First-principles data

Calculations on the reaction Ru(chd)(CO)3 → Ru(chd)(CO)2* + CO (Ru(chd)(CO)3 = tricarbonyl(1,3-cyclohexadiene)ruthenium) at a full inhibitor layer of acetic acid (bound by AcOH + OH* → C2H3O2* + H2O; 0.7 per nm²) on methylated amorphous SiO2 (a model of SiOCH), with 2.8 Si-CH3 and 1.4 OH per nm² (1.45 nm² cell, gas at 10 Pa) with transition-state theory on HSE06-D3(BJ)//r²SCAN+rVV10 (remark: not checked against measurements; an unconfirmed saddle; one patch of a glass that a learned potential made; the slab may have a lower form; with estimated vibrations) yield a Arrhenius activation energy of the reaction from the adsorbed state (250 °C) of 1.58 eV, a log10 of the rate constant of the reaction from the adsorbed state in s⁻¹ (250 °C) of -1.4, a log10 of the reverse rate constant in s⁻¹ (250 °C) of 10.6 and a log10 of the reaction probability per collision (250 °C) of -14.2.

With RPBE, we obtain for Br2 on clean Rh(111) (coverage 1.01 per nm², reacted: split into 2 × Br (on Rh), 1 Br-Br bond opened) a shortest bond from adsorbate Br to surface Rh of 2.57 Å.

With ωB97M-V//ωB97X-D3(BJ), we obtain for the gas-phase ion-pair formation e⁻ + GaMe2(NSi2H6) → GaMe2⁺ + NSi2H6⁻ + e⁻ (remark: not checked against measurements) a thermochemical threshold energy at 0 K of 7.20 eV.

Calculations on a phosphorus atom occupying an oxygen lattice site (PO) in sapphire (Al2O3) (spin state with total moment 0 μB for defect charge +3 and 1 μB for defect charge +2, metastable form of the defect at charge +3) with HISS (remark: it has rearranged away from the named sites; one charge is never the lowest (negative U); this method missed its lab check) yield a transition level above valence band (+3/+2) of 3.88 eV and a transition level below conduction band (+3/+2) of 5.56 eV.

With r²SCAN+rVV10//rev-vdW-DF2, we obtain for CHC adlayer on the Si-terminated WSi2(112) surface (tetragonal phase) (in-plane cell area 1.24 nm²) (remark: not checked against measurements; the surface itself rearranges) a mean formation energy per adsorbate (11.3 per nm², against CH4(g) and H2(g)) of 3.77 eV and a mean formation energy per adsorbate (12.9 per nm², against CH4(g) and H2(g)) of 3.93 eV.

With r²SCAN ΔSCF on HSE06 geometries, we obtain for a Si atom (bonded to 3 O at 1.62 to 1.67 Å and 1 Si at 2.39 Å; 1.3 Å from the defect's centre; 2.5 Å into the amorphous SiO2 from the Si/SiO2 interface at the channel's lower face) at an O vacancy (charge 0; 2.2 Å into the amorphous SiO2 from the Si/SiO2 interface at the channel's lower face) in a stack of (001) silicon with HfO2 over an interlayer of SiO2 (remark: atoms' shifts narrowly missed their lab check; one small model of the interface; the frozen core made Si's shifts 12% too large in test molecules) a core-level Si 2p binding-energy shift (relative to the same atom without the defect) of -0.75 eV.

With DFT (LDA), we obtain for a 5-layer stack of MoS2 in AbA CaC BcB AbA BaB stacking (sites lettered from the bottom, anions in capitals) (remark: not checked against measurements) a spacing between the facing atomic planes of layers 1 and 2 (from the bottom) of 2.893 Å, a spacing between the facing atomic planes of layers 2 and 3 (from the bottom) of 2.896 Å, a spacing between the facing atomic planes of layers 3 and 4 (from the bottom) of 2.898 Å and a spacing between the facing atomic planes of layers 4 and 5 (from the bottom) of 2.926 Å.

Calculations on the reaction 3/2 NiAl(s) + Ni(CH2CHCH2)2(g) → 1/2 Ni5Al3(s) + 7/2 C(s) + 5/2 CH4(g) with r²SCAN+rVV10//rev-vdW-DF2 (remark: this method missed its lab check, putting depositions too far uphill) yield an electronic reaction energy of -4.21 eV, a reaction free energy with each gas at 1 bar (200 °C) of -4.95 eV, a reaction free energy with each gas at 1 bar (300 °C) of -5.09 eV and a reaction free energy with each gas at 1 bar (400 °C) of -5.23 eV.

With r²SCAN+rVV10, we obtain for polar orthorhombic (Pca21) ZrO2 with Sc on 6.25% of the cation sites, compensating vacancies on 1.56% of the O sites and uncompensated vacancies on 1.56% of the O sites (stress-free, one quasi-random Zr30Sc2O62 cell, uniform polarization reversal with oxygen crossing the cation planes, through Pbcm) (remark: not checked against measurements) a switching barrier of 130.1 meV per formula unit, an energy of the reversed state relative to the start, with the dopants left in place of 10.7 meV per formula unit and a spontaneous polarization (half the charge switched along c) of 66.3 μC/cm².

Calculations on the isolated neutral P–Pb diatomic system (lowest-energy state found, with respect to the isolated atoms) with scalar-relativistic CCSD(T) (remark: not checked against measurements) yield an interaction energy (0.5 Å apart) of 1796.5 eV, an interaction energy (0.6 Å apart) of 1021.7 eV, an interaction energy (0.7 Å apart) of 617.0 eV, an interaction energy (0.8 Å apart) of 376.5 eV and an interaction energy (0.9 Å apart) of 232.8 eV.

Calculations on an N atom (in NH2; bonded to 2 H, and to 2 Ru of the surface) of reacted NH (turned into NH2 (with H from the slab, on Ru)) on Ru(0001) with 1 ML of H in fcc sites (surface concentration Γ = 0.99 nm⁻²) with PBEsol ΔSCF on r²SCAN+rVV10 geometries (remark: not checked against measurements; other products may be lower) yield a core-level N 1s binding-energy shift (relative to N bonded to 3 H in gaseous NH3, after adding the adsorbate-free surface's work function) of -2.21 eV.

With DFT-r2SCAN, we obtain for O-deficient site (V_O) with added H close to the a-Al2O3/a-InGaZnO4 interface (1.4 Å into the a-Al2O3 from interface 2) (remark: one site in one model; not checked against measurements) a binding energy (positive if bound) relative to a free H atom (charge +1 before and after) of 4.08 eV.